Crystal	Symmetry	System	Theory	Remark	Surface energy [J/m²]
Au₆In₂Sn	C2/m	(0 1 0) face, 8.0 Å film	PET-OMat-S (machine-learned potential)	-	0.28
ScHfIr2	P4/mmm	(110) surface, 6.6 Å film	optB88-vdW	doubtful: it includes the strain energy of another functional's geometry	2.01
Hf5Te4	I4/m	(101) surface, 10.5 Å film	SOGGA	doubtful: it includes the strain energy of another functional's geometry	1.42
Zr₄CuAs	P4/mcc	(1 0 1) face, 8.3 Å film	r2SCAN meta-GGA	-	1.72
CuSn4	P4/nbm	(100) surface, 6.3 Å film	DFT-LDA	-	0.45
Y₂Ti₂O₅S₂	I4/mmm	(1 0 1) face, 7.4 Å film	PET-OMAD-S (machine-learned potential)	-	0.97
AgBS2	P21	(001) surface, 14.2 Å film	DFT (PBEsol)	-	0.33
Sr3Ga4	Immm	(010) surface, 4.7 Å film	HSE06 hybrid DFT	doubtful: it includes the strain energy of another functional's geometry	0.67
LaHfNbN3	P21/m	(100) surface, 11.1 Å film	vdW-DF-C09	doubtful: it includes the strain energy of another functional's geometry	2.59
ordered Ga₀.₂Al₀.₈N	I4̄	(1 0 0) face, 10.4 Å film	PET-OMat-S+D3(BJ) (machine-learned potential)	-	4.33
MgSc₄PdCu₂	R3̄m	(112̄0) face, 7.0 Å film	r2SCAN+D3(BJ)	doubtful: it includes the strain energy of another functional's geometry	1.54
Fe₄NiAl₅	P4/mmm	(1 1 0) face, 8.1 Å film	HSE06 hybrid DFT	doubtful: it includes the strain energy of another functional's geometry	1.07